Calculated properties

- monoclinic WTi$_4$ (P2$_1$/m), (001) facet, 6.9 Å thick film: HSE06 computed band gap 0.00 eV